DFT results

compound	space group	method	spin magnetization [T]
Ni15Fe4Ge	P4/mmm, no. 123	r2SCAN+SOC	1.19